Formula; Space group; Case; Method; Remark; Result
Zn and Sn co-doped wurtzite AlN (4.17% and 4.17% of cation sites, respectively); -; cell and ions relaxed to zero stress, one Al44Zn2Sn2N48 SQS cell, single ferroelectric domain; HSE06; the same calculation in r2SCAN+rVV10 missed its lab check; "piezoelectric strain constant d33 5.4 pm/V; piezoelectric strain constant d31 -2.2 pm/V; piezoelectric strain constant d15 -3.0 pm/V; piezoelectric strain coefficient d33,f of a laterally clamped film, along c 4.06 pm/V"
intermediate complex in the gas-phase protolytic reaction between IrF6 and HCl forming IrClF5 and HF; -; quartet, whose only reacting bonds are the old Ir-F and the new H-F; r2SCAN-D4//ωB97X-D3(BJ); "not checked against measurements; strong spin-orbit coupling is left out"; enthalpy at 298 K with respect to the infinitely separated reactants 82.0 kJ/mol
Al2O3 (amorphous, 7.2 surface OH per nm²); -; reacted Ta(NMe2)5 (turned into C10H31N5Ta (with H from the slab, on O)), coverage 0.45 × 10¹⁴ cm⁻²; r2SCAN on r2SCAN+rVV10 geometries; "one small patch, and a learned potential made the glass; the surface is metastable, as it has a lower form; other products may be lower"; ΔE_vac (adsorbate-covered minus adsorbate-free surface) -0.48 eV
gas-phase DEA reaction SiHCl2Br + e⁻ → SiHCl2 + Br⁻; -; -; r2SCAN-D4//ωB97X-D3(BJ); not checked against measurements; 0 K thermochemical threshold energy 0.56 eV
Hf0.5Zr0.5O2 (polar orthorhombic, No. 29) doped with Ge and Ti on 6.25% and 6.25% of the cation sites respectively; -; σ = 0, single SQS configuration, Hf14Zr14Ge2Ti2O64; r2SCAN+rVV10; -; "Born effective charge Z* of Ge (average) 4.43 e; Born effective charge Z* of Hf (average) 5.27 e; Born effective charge Z* of Zr (average) 5.34 e; Born effective charge Z* of Ti (average) 5.31 e; Born effective charge Z* of O (average) -2.62 e"
ZrCl4 adsorbed on bare Cu(111); -; coverage 1.14 per nm², intact; r2SCAN+rVV10; this method missed its lab check; binding energy to the surface (negative if bound) -1.39 eV
carbon-doped oxide (SiCOH) with one CH3 per Si (amorphous Si22C22O33H66 model); -; reaction Si-CH3 + HCl → Si-Cl + CH4 of one molecule with one Si-CH3 bond, at one 1.85 Å bond picked for a low product, with the attacked Si bonded to 2 O and 2 C, and the leaving C to 3 H and 1 Si at angles of 110°, 111° and 112° to the bond, at the transition state; r2SCAN+rVV10; the glass is a bond-switching model; "net Bader charge of the silicon atom under attack 3.00 e; QTAIM charge of the leaving C atom -0.44 e; net atomic charge of the molecule's Cl from Bader analysis -0.71 e; Bader charge on the transferred H atom 0.15 e"
isolated neutral In–Ta diatomic system; -; most stable electronic state found, E = 0 for the dissociated atoms; scalar-relativistic ωB97M-V; not checked against measurements; "pair interaction energy at an interatomic distance of 0.4 Å 7962.3 eV; pair interaction energy at an interatomic distance of 0.45 Å 5485.6 eV; pair interaction energy at an interatomic distance of 0.5 Å 3884.7 eV; pair interaction energy at an interatomic distance of 0.6 Å 2104.0 eV; pair interaction energy at an interatomic distance of 0.7 Å 1204.6 eV; pair interaction energy at an interatomic distance of 0.8 Å 706.6 eV"
monoclinic HfO2; P21/c; interstitial B, charge +3, C1 symmetry; HSE06 at r2SCAN's lattice; the structure may be metastable in r2SCAN; mean separation of the defect's boron atom from 2 neighbouring oxygen atoms 1.440 angstrom
antipolar orthorhombic Pbca Hf0.5Zr0.5O2 with a scandium cation fraction of 6.25% and a compensating oxygen-vacancy concentration of 1.56% of O sites; -; Hf15Zr15Sc2O63 SQS supercell, one configuration, matched to the polar phase's (111) plane at -3% biaxial strain, own lowest-energy orientation; r2SCAN; not checked against measurements; "shortest lattice parameter of the pseudocubic cell 4.984 angstrom; intermediate pseudocubic lattice parameter 5.036 angstrom; largest pseudocubic lattice parameter 5.184 angstrom"
gaseous Ir(Me-amd)(cod); -; name: (1,5-cyclooctadiene)(N,N'-dimethylacetamidinato)iridium; binary-encounter-Bethe (BEB) theory on Hartree-Fock orbitals with an ωB97M-V threshold; "not checked against measurements; Hartree-Fock's electronic state may differ from DFT's"; "50 eV total electron ionisation (EI) cross-section 38.2 Å²; 70 eV total electron ionisation (EI) cross-section 40.5 Å²; 100 eV total electron ionisation (EI) cross-section 39.5 Å²; 200 eV total electron ionisation (EI) cross-section 31.4 Å²; 500 eV total electron ionisation (EI) cross-section 18.5 Å²; 1000 eV total electron ionisation (EI) cross-section 11.2 Å²"
AlN, layered hexagonal, buckling suppressed by constraint, Yb dopant on 16.7% of cation sites; -; σ = 0, single SQS configuration, Al40Yb8N48; HSE06 on r2SCAN+rVV10 geometries; "this method missed its lab check; 4f levels left out"; calculated bandgap (counting any defect levels) 3.52 eV